Relaxed structures from a DFT study of the reaction HCOOH* → HCO* + OH* on Ir(211) precovered with 1.6 acac per nm²

They can include metastable forms and reference structures, such as a clean host or a free molecule. Learned potentials proposed many of the starting structures, and made any amorphous part.

A slab (C15H21Ir120O6), relaxed in rev-vdW-DF2 with the first 60 atoms held:
162
Lattice="13.643 0 0 -2.7286 13.3674 0 0 0 27.5" pbc="T T F"
Ir 6.822 0 6
Ir -0.273 1.337 6
Ir 6.276 2.674 6
Ir -0.819 4.01 6
Ir 5.73 5.347 6
Ir -1.364 6.684 6
Ir 5.184 8.02 6
Ir -1.91 9.357 6
Ir 4.639 10.694 6
Ir -2.456 12.031 6
Ir 2.183 0.446 6.788
Ir 8.732 1.782 6.788
Ir 1.637 3.119 6.788
Ir 8.186 4.456 6.788
Ir 1.091 5.792 6.788
Ir 7.64 7.129 6.788
Ir 0.546 8.466 6.788
Ir 7.094 9.803 6.788
Ir 0 11.139 6.788
Ir 6.549 12.476 6.788
Ir 11.187 0.891 7.575
Ir 4.093 2.228 7.575
Ir 10.642 3.565 7.575
Ir 3.547 4.901 7.575
Ir 10.096 6.238 7.575
Ir 3.002 7.575 7.575
Ir 9.55 8.912 7.575
Ir 2.456 10.248 7.575
Ir 9.004 11.585 7.575
Ir 1.91 12.922 7.575
Ir 0 0 8.363
Ir 6.549 1.337 8.363
Ir -0.546 2.674 8.363
Ir 6.003 4.01 8.363
Ir -1.091 5.347 8.363
Ir 5.457 6.684 8.363
Ir -1.637 8.02 8.363
Ir 4.912 9.357 8.363
Ir -2.183 10.694 8.363
Ir 4.366 12.031 8.363
Ir 9.004 0.446 9.151
Ir 1.91 1.782 9.151
Ir 8.459 3.119 9.151
Ir 1.364 4.456 9.151
Ir 7.913 5.792 9.151
Ir 0.819 7.129 9.151
Ir 7.367 8.466 9.151
Ir 0.273 9.803 9.151
Ir 6.822 11.139 9.151
Ir -0.273 12.476 9.151
Ir 4.366 0.891 9.938
Ir 10.914 2.228 9.938
Ir 3.82 3.565 9.938
Ir 10.369 4.901 9.938
Ir 3.274 6.238 9.938
Ir 9.823 7.575 9.938
Ir 2.729 8.912 9.938
Ir 9.277 10.248 9.938
Ir 2.183 11.585 9.938
Ir 8.732 12.922 9.938
Ir 6.796 -0.001 10.713
Ir 13.341 1.333 10.716
Ir 6.251 2.672 10.716
Ir 12.796 4.008 10.715
Ir 5.698 5.346 10.722
Ir 12.243 6.675 10.72
Ir 5.159 8.018 10.721
Ir 11.705 9.354 10.714
Ir 4.61 10.682 10.717
Ir 11.155 12.026 10.717
Ir -0.028 11.136 11.449
Ir 2.149 0.444 11.459
Ir 8.71 1.784 11.452
Ir 1.61 3.113 11.453
Ir 8.158 4.454 11.457
Ir 1.056 5.783 11.459
Ir 7.617 7.123 11.456
Ir 0.511 8.461 11.462
Ir 7.072 9.801 11.46
Ir 6.515 12.471 11.45
Ir 11.189 0.887 12.266
Ir 4.097 2.226 12.298
Ir 10.646 3.568 12.301
Ir 3.56 4.863 12.3
Ir 3.012 7.57 12.26
Ir 9.56 8.915 12.28
Ir 2.462 10.28 12.29
Ir 9.008 11.588 12.328
Ir 1.912 12.925 12.262
Ir 10.103 6.235 12.353
Ir 6.563 1.339 13.121
Ir 13.093 2.677 13.109
Ir 5.996 4.009 13.126
Ir -1.081 5.348 13.139
Ir 5.46 6.68 13.144
Ir -1.635 8.02 13.084
Ir 4.919 9.364 13.148
Ir -2.169 10.686 13.111
Ir 4.362 12.028 13.116
Ir -2.715 13.364 13.13
Ir 7.336 8.454 13.747
Ir 8.963 0.425 13.76
Ir 1.854 1.797 13.77
Ir 8.395 3.131 13.765
Ir 1.341 4.456 13.782
Ir 7.901 5.79 13.779
Ir 0.801 7.126 13.78
Ir 0.288 9.814 13.783
Ir 6.794 11.159 13.78
Ir -0.309 12.454 13.765
Ir 4.287 0.87 14.536
Ir 10.825 2.201 14.541
Ir 3.171 6.242 14.501
Ir 2.644 8.862 14.502
Ir 3.747 3.562 14.56
Ir 10.308 4.861 14.563
Ir 9.209 10.249 14.576
Ir 2.104 11.568 14.582
Ir 8.636 12.924 14.572
Ir 9.723 7.549 14.65
O 11.341 8.079 15.997
H 7.26 0.673 16.269
H 0.152 2.031 16.29
O 11.826 0.247 16.42
C 5.162 0.278 16.394
C 11.699 1.606 16.405
O 8.707 8.034 16.396
O 2.551 12.287 16.411
C 11.279 9.216 16.548
C 10.089 10.044 16.519
C 3.796 0.833 16.588
C 10.325 2.143 16.595
O 3.744 3.244 16.635
O 10.266 4.553 16.63
C 8.78 9.365 16.559
H -0.671 10.469 16.613
H 6.293 2.089 16.773
H 12.808 3.43 16.796
H 3.073 0.071 16.91
C 6.397 0.999 16.87
H 9.614 1.369 16.912
C 12.922 2.34 16.886
H 6.69 9.689 16.919
H 10.16 11.01 17.027
C 3.582 2.136 17.22
C 10.073 3.446 17.21
C -1.141 9.7 17.258
H -0.422 8.884 17.389
C 7.657 9.956 17.369
H 7.742 11.049 17.424
H 6.585 0.732 17.926
H 13.105 2.076 17.944
H -1.388 10.173 18.219
H 7.69 9.534 18.389
C 3.108 2.173 18.642
H 8.453 3.153 18.555
C 9.503 3.49 18.595
H 2.072 1.794 18.682
H 3.126 3.199 19.028
H 9.528 4.513 18.986
H 3.715 1.509 19.276
H 10.037 2.801 19.267
